Computed values

When a Si_As center (5-fold site) in As3La2Pd4Te in #21 (substitution level 1/9) is calculated with r2SCAN meta-GGA, the substitution energy is -0.10 eV.
We ran MACE-MPA-0+D3(BJ) (machine-learned potential) on I substituting for Te (site 1 of 5) in CdHg5SeTe5 in P1 (1 in 10) and found that its substitution energy is -0.40 eV.
We ran PET-MAD-S 1.6 (machine-learned potential) on a Sn_Al center (site 2 of 2) in D022 Al3V (substitution level 1/27) and found that its substitution energy is 1.25 eV.
When a Zn_Cu center (next to 3 Cu and 3 Si) in Ca2Cu4GeSi in #164 (substitution level 1/16) is calculated with r2SCAN meta-GGA, the substitution energy is 0.14 eV.